| formula | space group | method | result |
|---|---|---|---|
| CsPbC$_{2}$O$_{6}$ | C2/c, #15 | r2SCAN meta-GGA | Im ε$_{inter}$ at ħω = 0.5 eV 0.00; Im ε$_{inter}$ at ħω = 0.75 eV 1.1; Im ε$_{inter}$ at ħω = 1 eV 4.4; Im ε$_{inter}$ at ħω = 1.25 eV 1.3; Im ε$_{inter}$ at ħω = 1.5 eV 0.45; Im ε$_{inter}$ at ħω = 2 eV 0.88 |
| RbNa2PtF8 | P2/m | r2SCAN meta-GGA | separation of the two highest valence bands in the VBM spin channel 0.00 eV |
| Pt3Ga2Sn | P21/m | r2SCAN meta-GGA | calculated energy band gap 0.00 eV |
| FePd5As | P4/mmm | r2SCAN meta-GGA | elastic tensor component C$_{11}$ 238 GPa; elastic tensor component C$_{12}$ 145 GPa; elastic tensor component C$_{13}$ 135 GPa; elastic tensor component C$_{33}$ 241 GPa; elastic tensor component C$_{44}$ 78.2 GPa; elastic tensor component C$_{66}$ 87.9 GPa |
| H | P6$_{3}$/mmc, #194 | r2SCAN+rVV10 shifted to the HSE06 gap | direct optical absorption onset E$_{onset}$ at 1 μm⁻¹ 10.36 eV; calculated optical absorption onset relative to E$_{g}$ 0.15 eV; direct optical absorption onset E$_{onset}$ at 10 μm⁻¹ 10.53 eV; direct contribution to the absorption coefficient at 589 nm 0.00 per μm; maximum theoretical PV efficiency for a 0.5-micrometer-thick absorber (direct absorption only) 0.0 % |
| Co-Ni compound Co$_{4}$Ni$_{5}$ | I4/mmm, #139 | r2SCAN meta-GGA | ⟨q$_{Bader}$⟩(Co) 0.13 e; ⟨q$_{Bader}$⟩(Ni) -0.10 e |
| copper gallium chromium sulfide CuGaCr$_{4}$S$_{8}$ | F$\bar{4}$3m, #216 | r2SCAN meta-GGA | B/G 2.02; longitudinal wave velocity 6.31 km s⁻¹; S-wave velocity V$_{S}$ 3.45 km s⁻¹; mean sound velocity v$_{m}$ 3.84 km s⁻¹; Debye temperature 440 K; minimum phonon thermal conductivity 1.1 W/(m K) |
| MnBaGe$_{2}$Cl$_{8}$ | P$\bar{1}$, #2 | r2SCAN+U+rVV10 | mean atoms-in-molecules (AIM) basin volume for Ba 27.7 Å³; mean atoms-in-molecules (AIM) basin volume for Mn 11.4 Å³; mean atoms-in-molecules (AIM) basin volume for Ge 19.7 Å³; mean atoms-in-molecules (AIM) basin volume for Cl 30.0 Å³ |